DFT results

LAK + Landauer transport gives Cu solutes at the coherent Σ3 (112) twin, tilt axis [1-10], in bcc Mo (substitutional at Mo site, 2.74 solute atoms/nm²) (remark: the same calculation in r2SCAN missed its lab check on pure metals' clean boundaries; may not be converged) a solute-induced increase in specific grain boundary resistance of 0.144 fΩ m², a RA of 0.820 fΩ m², a 1 − T̄ (T̄ = mean electron transmission probability) of 48.6 % and a ballistic Landauer conductance per unit area of 0.5925 ×10¹⁵ S/m².
LAK + Landauer transport predicts that interstitial C at the asymmetric 64° grain boundary (8 -9 1 12)/(3 2 -5 -18) in hcp Ru (site ranked 66 of 106 from the most stable by a learned potential, 0.8 solute atoms per nm²) (remark: the same calculation in r2SCAN missed its lab check on pure metals' clean boundaries) has a solute-induced increase in specific grain boundary resistance of -0.015 fΩ m², a RA of 0.683 fΩ m², a mean electron reflectivity seen from the (8 -9 1 12) grain of 53.2 %, a mean electron reflectivity seen from the (3 2 -5 -18) grain of 55.2 % and a ballistic Landauer conductance per unit area of 0.7933 ×10¹⁵ S/m².